DFT results

Mn4ZnGaC2 (11-20) [P-6m2] (5.7 Å thin film) was studied in hybrid DFT (HSE06), where its calculated energy band gap equals 0.00 eV.
La4SbN2 [Cmcm] was studied in SevenNet-l3i5 (machine-learned potential), where its G_H equals 23.16 GPa, its E_VRH equals 63.37 GPa and its VRH Poisson's ratio equals 0.368.
Within r2SCAN+SOC, Y3PtGa3Sn2 (10-10) [P-62m] (18.8 Å thin film) is found to have a surface energy σ of 0.72 J m⁻².
TaNb2W3 (1 1 0) [P4/mmm] (4.5 Å thin film) was studied in r2SCAN+SOC, where its work function φ equals 4.56 eV.